Calculated properties

- Bi$_{4}$S$_{3}$ [R$\bar{3}$m]: r²SCAN+D3(BJ) theoretical band-gap energy 0.00 eV